At the DFT-r2SCAN level, Pb₃GeSn₂ (space group P3m1) shows a calculated band gap of 0.0 eV.

According to PET-OMAD-S (machine-learned potential), AgBC₄P₂N₂ (space group Cmm2) has an average volume per atom of 22 Å³/atom.